Calculated properties

According to r2SCAN, GeSi3C3Sn (Cm) has a density of states within about 0.2 eV of the Fermi energy of 0.078 states/eV per atom.
At the PBE level, LaCeCu2Sn2 (P-3m1) (+3% biaxial strain in the (11-20) plane, other dimensions held) (remark: doubtful) shows a density of states within about 0.2 eV of the Fermi energy of 1.672 states/eV per atom and an E(ε) − E(0) of 18.98 meV per atom.